Simulation summary

At the PBEsol level, Na$_2$GaAlO$_4$ in I$\bar{4}$ shows a min. optical phonon freq. at Γ (imag. as negative) of 142.5 1/cm, a ⟨ε$_∞$⟩ of 2.914, a static refractive index n(0) averaged over directions of 1.707 and a n$_e$ − n$_o$ of 0.028.